HSE06 ΔSCF on r2SCAN+rVV10 geometries run on amorphous SiO₂ surface at a coverage of 4.1 OH per nm², Si atom (in C6H16NSi; bonded to N and 2 C, and to O of the surface) of the adsorbed product of the step O-H* + SiMe3(NEt2) → O-SiMe2(NEt2)* + CH4, adsorbate coverage of 0.69 per nm² (remark: its lab check passed, but had no case like this; one small patch, and a learned potential made the glass; the surface is metastable, as it has a lower form; the product may have lower forms) finished: BE(Si 2p3/2) relative to E_vac of the surface prior to adsorption (single-line experimental calibration) = 106.99 eV, Si 2p3/2 relative binding energy (substrate line set to zero) = -1.92 eV
PBEsol ΔSCF on r2SCAN+rVV10 geometries run on clean Si(100)-p(2×2) surface with asymmetric dimers, surface Si atom (bonded to 3 Si, and to S of the adsorbate; 0.5 Å below the adsorbate-free surface's top heavy atom) beside intact adsorbed EtSH, adsorbate coverage of 0.85 per nm² (remark: its lab check passed, but had no case like this; at best metastable, as a reacted form is lower) finished: BE(Si 2p3/2) relative to E_vac of the surface prior to adsorption (single-line experimental calibration) = 104.92 eV, Si 2p3/2 relative binding energy (substrate line set to zero) = 0.58 eV